Simulation summary

* thortveitite-type magnesium pyroarsenate (110) surface in C2/m, monoclinic, d_slab = 15.3 Å: HSE06@PBE electron affinity 3.61 eV
* monoclinic ordered GaAs0.8Sb0.2 (010) surface in Cm, monoclinic, d_slab = 6.1 Å: HSE06@PBE ionization energy 5.24 eV